First-principles data

When BiSm2O2 [I4/mmm, no. 139] is calculated with r²SCAN, the elongation of the equilibrium shape is 1.01, the flatness of the equilibrium shape is 1, the share of the equilibrium shape on its main form of face is 51 %, the mean surface energy of the equilibrium shape is 0.83 J/m², the formation energy of a 5 nm particle is -2.742 eV per atom and the sphericity of the equilibrium shape is 0.90. We ran r²SCAN on ScPtGe [Pnma] and found that its elongation of the equilibrium shape is 1, its flatness of the equilibrium shape is 1.18, its share of the equilibrium shape on its main form of face is 35 %, its mean surface energy of the equilibrium shape is 1.451 J/m², its formation energy of a 5 nm particle is -0.950 eV per atom and its sphericity of the equilibrium shape is 0.95. We ran r²SCAN on Ir5Sc2SiB2 [P4/mbm, no. 127] and found that its elongation of the equilibrium shape is 1, its flatness of the equilibrium shape is 1.14, its mean surface energy of the equilibrium shape is 2.08 J/m², its formation energy of a 5 nm particle is -0.711 eV per atom and its sphericity of the equilibrium shape is 0.95. When SnIn2ZnO6 [R3, no. 146] is calculated with r²SCAN, the elongation of the equilibrium shape is 1. We ran r²SCAN on rock-salt ScSb [Fm-3m] and found that its elongation of the equilibrium shape is 1, its flatness of the equilibrium shape is 1, its share of the equilibrium shape on its main form of face is 100 %, its mean surface energy of the equilibrium shape is 0.594 J/m², its formation energy of a 5 nm particle is -0.980 eV per atom and its sphericity of the equilibrium shape is 0.81. When GaAg6Mg2 [P4_2/mnm, no. 136] is calculated with r2SCAN+rVV10, the elongation of the equilibrium shape is 1.03, the flatness of the equilibrium shape is 1, the share of the equilibrium shape on its main form of face is 50 %, the mean surface energy of the equilibrium shape is 1.18 J/m², the formation energy of a 5 nm particle is 0.047 eV per atom and the sphericity of the equilibrium shape is 0.95. We ran r²SCAN on L12 Fe3Ge and found that its elongation of the equilibrium shape is 1, its flatness of the equilibrium shape is 1, its share of the equilibrium shape on its main form of face is 44 %, its mean surface energy of the equilibrium shape is 1.91 J/m², its formation energy of a 5 nm particle is 0.109 eV per atom and its sphericity of the equilibrium shape is 0.95. We ran r2SCAN+rVV10 on Er4GeTe3 [Cmmm, no. 65] and found that its elongation of the equilibrium shape is 1.04, its flatness of the equilibrium shape is 1.002, its share of the equilibrium shape on its main form of face is 66 %, its mean surface energy of the equilibrium shape is 0.74 J/m², its formation energy of a 5 nm particle is -1.299 eV per atom and its sphericity of the equilibrium shape is 0.82. When TlTb2 [Pmmn, no. 59] is calculated with r²SCAN, the elongation of the equilibrium shape is 1.17, the flatness of the equilibrium shape is 1.01, the share of the equilibrium shape on its main form of face is 34 %, the mean surface energy of the equilibrium shape is 1.02 J/m², the sphericity of the equilibrium shape is 0.94 and the share of the equilibrium shape on {0001} is 0.0 %. We ran r2SCAN+rVV10 on GeAsTe3 [P2_1/m, no. 11] and found that its elongation of the equilibrium shape is 1.03, its flatness of the equilibrium shape is 1.331, its share of the equilibrium shape on its main form of face is 23 %, its mean surface energy of the equilibrium shape is 0.29 J/m², its formation energy of a 5 nm particle is 0.088 eV per atom and its sphericity of the equilibrium shape is 0.92. We ran r2SCAN+rVV10 on Sc5Se8 [C2/m, no. 12] (remark: with most of the surface rearranged) and found that its elongation of the equilibrium shape is 1.03, its flatness of the equilibrium shape is 1.08, its share of the equilibrium shape on its main form of face is 20 %, its mean surface energy of the equilibrium shape is 0.587 J/m², its formation energy of a 5 nm particle is -1.709 eV per atom and its sphericity of the equilibrium shape is 0.95. We ran r2SCAN+rVV10 on RhTiMg [P4/nmm, no. 129] and found that its elongation of the equilibrium shape is 1, its flatness of the equilibrium shape is 2.05, its share of the equilibrium shape on its main form of face is 47 %, its mean surface energy of the equilibrium shape is 1.421 J/m², its formation energy of a 5 nm particle is -0.381 eV per atom and its sphericity of the equilibrium shape is 0.84. We ran r²SCAN on Cu7GaAl4 [P-1] and found that its elongation of the equilibrium shape is 1.02, its flatness of the equilibrium shape is 1.04, its mean surface energy of the equilibrium shape is 1.225 J/m², its formation energy of a 5 nm particle is -0.050 eV per atom and its sphericity of the equilibrium shape is 0.91. We ran r2SCAN+rVV10 on WGeAs [C2/m, no. 12] and found that its elongation of the equilibrium shape is 1.01, its flatness of the equilibrium shape is 1.13, its share of the equilibrium shape on its main form of face is 17 %, its mean surface energy of the equilibrium shape is 1.832 J/m², its formation energy of a 5 nm particle is 0.214 eV per atom and its sphericity of the equilibrium shape is 0.94. When Sc3S2 [R-3m, no. 166] is calculated with r2SCAN+rVV10, the elongation of the equilibrium shape is 1.18, the flatness of the equilibrium shape is 1, the share of the equilibrium shape on its main form of face is 98 %, the mean surface energy of the equilibrium shape is 0.903 J/m², the formation energy of a 5 nm particle is -1.560 eV per atom and the sphericity of the equilibrium shape is 0.81. When Mo2VO6 [P4_2/mnm, no. 136] is calculated with r²SCAN, the elongation of the equilibrium shape is 1.27, the flatness of the equilibrium shape is 1, the mean surface energy of the equilibrium shape is 1.06 J/m², the formation energy of a 5 nm particle is -2.171 eV per atom and the share of the equilibrium shape on {001} is 0.0 %. We ran r2SCAN+rVV10 on Mg2SrAs2 [P-3m1, no. 164] and found that its elongation of the equilibrium shape is 1.078, its flatness of the equilibrium shape is 1, its share of the equilibrium shape on its main form of face is 89 %, its mean surface energy of the equilibrium shape is 0.69 J/m², its formation energy of a 5 nm particle is -1.008 eV per atom and its sphericity of the equilibrium shape is 0.84. We ran r2SCAN+rVV10 on Ruddlesden–Popper Ti2Sr3O7 [I4/mmm, no. 139] and found that its elongation of the equilibrium shape is 1, its flatness of the equilibrium shape is 1.291, its share of the equilibrium shape on its main form of face is 39 %, its mean surface energy of the equilibrium shape is 1.17 J/m², its formation energy of a 5 nm particle is -3.340 eV per atom and its sphericity of the equilibrium shape is 0.89. We ran r2SCAN+rVV10 on BiCe3Te2 [P-3m1, no. 164] and found that its elongation of the equilibrium shape is 1, its flatness of the equilibrium shape is 1, its mean surface energy of the equilibrium shape is 0.604 J/m² and its formation energy of a 5 nm particle is -1.325 eV per atom. We ran r²SCAN on GaV3C [Cmcm, no. 63] and found that its elongation of the equilibrium shape is 1.05, its flatness of the equilibrium shape is 1.16, its share of the equilibrium shape on its main form of face is 40 %, its mean surface energy of the equilibrium shape is 2.433 J/m², its formation energy of a 5 nm particle is -0.248 eV per atom and its sphericity of the equilibrium shape is 0.92. We ran r²SCAN on Ti6NiN4 [Cmcm, no. 63] and found that its elongation of the equilibrium shape is 1.22, its flatness of the equilibrium shape is 1.05, its share of the equilibrium shape on its main form of face is 49.5 %, its mean surface energy of the equilibrium shape is 2.05 J/m², its formation energy of a 5 nm particle is -1.380 eV per atom and its sphericity of the equilibrium shape is 0.87. When Zr4InN3 [P6_3/mmc, no. 194] is calculated with r²SCAN, the elongation of the equilibrium shape is 1.08, the flatness of the equilibrium shape is 1, the share of the equilibrium shape on its main form of face is 45 %, the mean surface energy of the equilibrium shape is 1.84 J/m², the formation energy of a 5 nm particle is -1.375 eV per atom and the sphericity of the equilibrium shape is 0.94. When HgSb2 [P-3m1, no. 164] is calculated with r2SCAN+rVV10, the elongation of the equilibrium shape is 1, the flatness of the equilibrium shape is 1.07, the share of the equilibrium shape on its main form of face is 37 %, the mean surface energy of the equilibrium shape is 0.45 J/m², the formation energy of a 5 nm particle is 0.142 eV per atom and the sphericity of the equilibrium shape is 0.96. When VTa2O6 [P4_2/mnm, no. 136] is calculated with r²SCAN, the elongation of the equilibrium shape is 1.29, the flatness of the equilibrium shape is 1, the share of the equilibrium shape on its main form of face is 48 %, the mean surface energy of the equilibrium shape is 1.358 J/m², the formation energy of a 5 nm particle is -2.845 eV per atom and the sphericity of the equilibrium shape is 0.92.